Computed values

When Ba4Bi2O (I4mm) is calculated with r2SCAN+rVV10, the heat of formation is -1.7 eV per atom.

We ran r²SCAN on MgCo3O6 (C2/m) and found that its heat of formation is -1.6 eV per atom.